Compound & Symmetry & Theory & Real permittivity ε′ at 633 nm & Dielectric loss factor ε″ at 633 nm wavelength \\
\hline
ZnMgCa₆ & I4/mmm & r2SCAN & -7.7 & 4.1 \\
Rh₃RuLa₂Si₄ & P4̄m2 & r2SCAN & 2.1 & 14 \\
GaPd₄Mg₃ & I4/mmm & r2SCAN & -8.3 & 6.5 \\
AuLa₂Ca & Cmcm & r2SCAN & -10 & 18 \\
PtCo₂Te₄ & Fd3̄m & r2SCAN & 3.7 & 19 \\
SnGa₅In₆ & C2/m & r2SCAN & -37 & 27 \\
ScWB4 & Immm & r2SCAN & 3.1 & 17 \\
MnTiSi & P6̄2m & r2SCAN & -1.4 & 22 \\
Y2AgGa3 & Fmmm & r2SCAN & -2.7 & 14 \\
Y3Au2Al3 & P-62m & r2SCAN & -10 & 16 \\
NbRuRhPd & Pmmm & r2SCAN & -2.4 & 50 \\
Zn₁₆IrY₂ & R3m & r2SCAN & -5.6 & 19 \\